{"formula": "V–Kr pair (neutral atoms, isolated)", "case": "lowest electronic state found, head-on collision, by centre-of-mass energy", "xc": "scalar-relativistic LDA", "remark": "not checked against measurements", "classical turning point at 1000 eV [Å]": 0.557, "classical turning point at 3000 eV [Å]": 0.3867}
{"formula": "O-covered Mo(110) (0.50 ML, threefold sites, 2×1)", "case": "surface Mo atom (bonded to 2 O and 10 Mo, and to O and N of the adsorbate; 0.9 Å below the adsorbate-free surface's top heavy atom) beside intact adsorbed N2O, coverage 0.89 per nm²", "xc": "r²SCAN+rVV10", "remark": "at best metastable, as a reacted form is lower", "smallest bond length d(Mo–O) [Å]": 2.02, "d_max(Mo–O) [Å]": 2.14, "minimum bond distance r_min(Mo–Mo) [Å]": 2.67, "longest Mo-Mo bond distance [Å]": 3.33, "Mo(surface)-O(adsorbate) bond distance [Å]": 2.15, "Mo(surface)-N(adsorbate) bond distance [Å]": 2.30}
{"formula": "a-InGaZnO₄ obtained at a quenching rate of 270 K ps⁻¹", "case": "O atom (bonded to 1 Ga and 3 Zn; 3.18 Å from the defect) at an O vacancy (charge +2; the missing O was bonded to 1 In, 1 Ga and 2 Zn; nearest metals In at 2.4 Å, Zn at 2.4 Å, Ga at 2.6 Å, Zn at 3.0 Å and Zn at 3.2 Å)", "xc": "HSE06 on r²SCAN geometries", "remark": "such values missed their lab check; a learned potential made the glass", "nuclear quadrupole coupling constant C_Q of ¹⁷O [MHz]": 2.43}
{"formula": "β-phase Ga₂O₃(010) surface after hydroxylation, with areal densities of 5.8 nm⁻² for terminal OH and 5.8 nm⁻² for bridging OH", "case": "reaction O-H* + Hf(NEtMe)4 → O-Hf(NEtMe)3* + HNEtMe (first ligand exchange), 1.37 nm² cell", "xc": "r²SCAN+rVV10", "length of the newly formed Hf-O bond in the product [Å]": 1.94}
{"formula": "RuCp(CO) adsorbed on Ru(10-15)", "xc": "RPBE//rev-vdW-DF2", "remark": "the same calculation in rev-vdW-DF2 missed its lab check", "ΔE_form (ref. Ru(s), CH₄(g), H₂O(g), H₂(g)) [eV]": 6.35}
{"formula": "amorphous 1:3:2 indium-gallium-zinc oxide", "case": "Zn atom (neighbours O at 1.92, 1.95, 1.98 and 2.02 Å; nearest metal Zn at 2.88 Å), defect-free, quenched sample 3", "xc": "r2SCAN", "remark": "not checked against measurements; a learned potential made the glass", "initial-state contribution to the Zn 1s binding energy shift from the average over Zn atoms in the defect-free film [eV]": 0.04}
{"formula": "Cu–Tc pair (neutral atoms, isolated)", "case": "lowest electronic state found, head-on collision, by centre-of-mass energy", "xc": "scalar-relativistic PBE0", "remark": "not checked against measurements", "classical turning point at 1 eV [Å]": 1.837, "classical turning point at 3 eV [Å]": 1.725, "classical turning point at 10 eV [Å]": 1.528, "classical turning point at 30 eV [Å]": 1.294, "classical turning point at 100 eV [Å]": 1.036, "classical turning point at 300 eV [Å]": 0.813}
{"formula": "F-doped amorphous In-Ga-O (one F_O, In:Ga = 1:2)", "case": "at an O site originally bonded to Ga at 1.94 Å, Ga at 1.97 Å, In at 2.19 Å", "xc": "DD-PBE0", "remark": "a learned potential made the glass; not checked against measurements; one site in one model", "reaction energy ΔE for V_O (charge 0) + ½F₂ → filled site (charge +1) with EF at the conduction band minimum (negative if favourable) [eV]": -4.63, "reaction energy ΔE for V_O (charge +2) + ½F₂ → filled site (charge +1) with EF at the conduction band minimum (negative if favourable) [eV]": -4.79}
{"formula": "amorphous 2:1:1 indium-gallium-zinc oxide", "case": "Ga atom (bonded to 4 O at 1.82 to 1.90 Å), defect-free, quenched sample 4", "xc": "r²SCAN with semicore states", "remark": "such values missed their lab check; a learned potential made the glass", "quadrupole interaction constant C_Q of the ⁷¹Ga nucleus [MHz]": 23.2}
{"formula": "(O₂)_i in a-GaZnO (Ga:Zn = 1:2)", "case": "at a site beside a void where it rests at charge 0 as a triplet O2 molecule, with O bonded to no metal, and O bonded to no metal, Fermi level at the conduction band minimum, against O2 gas", "xc": "DD-PBE0", "remark": "a learned potential made the glass; not checked against measurements, and a related check on crystals missed; without dispersion; one site in one model; includes a lasting rearrangement of the glass", "ΔEf (charge -2) [eV]": -2.20}
{"formula": "Si(100)-(2×1), with one H on each dimer atom", "case": "band of the skeletal bend at N bonded to two C and Hf (mixed with the skeletal bend at Hf bonded to three N and Si; Hf-N stretch of N bonded to two C and Hf; the lower in wavenumber of 2 such; one mode per cell) at the reacting site after the step Si-H* + Hf(NEtMe)4 → Si-Hf(NEtMe)3* + HNEtMe, 1.2 nm² cell", "xc": "PBEsol", "remark": "not checked against measurements; the product may have lower forms; rough, from few k-points", "per-cell infrared absorption intensity summed over x and y in the surface plane [km/mol]": 13}
{"formula": "gas-phase TS connecting the reactants Si(OCH₃)₃(CH₂CH₂CH₃) and C₆H₅OH with the products Si(OCH₃)₂(OC₆H₅)(CH₂CH₂CH₃) and CH₃OH", "case": "singlet path; second reactant: a molecular model of a phenolic hydroxyl; surface modeled: an oxidised carbon mask, or a resist", "xc": "ωB97X-D3(BJ)", "length of the developing hydrogen–oxygen bond [Å]": 1.05, "MBO of the forming H–O bond": 0.70}
{"formula": "rutile TiO₂ with 1 Ti replaced by Al and 1 interstitial lithium in a supercell of 8 formula units", "case": "lowest arrangement found, stress-free, space group P1, the ideal rutile cell's axes a ≤ b, single domain at 0 K and fixed strain", "xc": "r²SCAN+rVV10 with PBEsol's Born charges and ε∞", "remark": "this method missed its lab check; the cell is polar, so this may be a frozen ferroelectric's response; undoped rutile TiO2 comes out much too soft", "large-signal εr (E ∥ c, ±1 MV/cm)": 100, "polarization change ΔP from 0 to 1 MV/cm along the stiffer of the ±c directions [μC cm⁻²]": 8.42, "capacitive energy density on charging to 1 MV/cm along +c or −c, whichever is dielectrically stiffer [J/cm³]": 4.10, "electric polarisation induced by a 1 MV/cm field in the more polarisable sense of the c axis [μC cm⁻²]": 9.10, "stored energy density at 1 MV/cm along c (softer field polarity) [J/cm³]": 4.58}
{"formula": "the gas-phase dissociative electron attachment e⁻ + RuEt → Ru⁻ + C2H5", "xc": "CCSD(T)//ωB97X-D3(BJ)", "remark": "not checked against measurements; a species has a lower, rearranged form; an atom's spin-orbit lowering may be too small", "thermochemical onset at 0 K [eV]": 1.08}
{"formula": "clean (110) surface of W", "case": "reaction Hf(NMe2)4 → Hf(NMe2)3* + NMe2* (dissociative adsorption), 1.13 nm² cell", "xc": "r²SCAN+rVV10", "remark": "this method missed its lab check on barriers", "activation energy from the adsorbed state [eV]": 0.44, "relative energy of the transition state (zero = separated reactants) [eV]": -3.57, "reverse reaction barrier [eV]": 0.02}
{"formula": "Al(N(CH₃)₂)2(acac) on Al/Co-terminated CoAl(110)", "case": "acac: acetylacetonate", "xc": "detailed balance with unit sticking on rev-vdW-DF2", "remark": "this method missed its lab check on binding energies", "desorption rate constant at 200 °C, log10(k/s⁻¹)": -4.8, "desorption rate constant at 300 °C, log10(k/s⁻¹)": -0.1, "desorption rate constant at 400 °C, log10(k/s⁻¹)": 3.3}